r²SCAN gives interstitial H near the SiO2/Si0.5Ge0.5(001) interface, with Si0.5Ge0.5 strained to match Si (8.4 Å into the Si0.5Ge0.5 from interface 1, bonded to 1 Ge + 1 Si at charge +1, bonded to 1 Si at charge -1) (remark: one site in one model; shallow levels aren't counted) a most stable defect charge state with the Fermi energy at the valence-band maximum of Si0.5Ge0.5 of 1 e and a stable charge state at the CBM of Si0.5Ge0.5 of -1 e.

HSE06 predicts that V_Ge near the interface of Si0.5Ge0.5 grown pseudomorphically on Si(001) (4.9 Å into the Si0.5Ge0.5 from interface 1, at a site bonded to 2 Ge + 2 Si) (remark: one site in one model; shallow levels aren't counted) has a most stable defect charge state with the Fermi energy at the valence-band maximum of Si0.5Ge0.5 of 0.00 e and a stable charge state at the CBM of Si0.5Ge0.5 of -2 e.